Computed values

With DFT (r2SCAN), we obtain for ScZrRu2 (Fm-3m) a heat of formation of -0.72 eV per atom.
With DFT (r2SCAN), we obtain for monoclinic Zn4La2Ge2CN (No. 12) a DOS near EF (about ±0.4 eV) of 0.251 states/eV per atom and an enthalpy of mixing ΔH_mix from the Cmcm end members LaZn2GeN and LaZn2GeC of -8.856 meV/atom.
Calculations on a neutral P interstitial in K2NaInP2 (C2/c) (24-atom cell) with HSEsol yield a calculated largest spacing between adjacent energy levels near the Fermi level of 0.426 eV, a calculated ε(lowest unoccupied) − ε(highest occupied) of 0.426 eV and a largest single-site spin moment (m_max) of 0.181 μ_B.
With DFT (r2SCAN), we obtain for tetragonal ordered Cu4Sn0.5Ge0.5 (No. 89) a heat of formation of 0.17 eV per atom.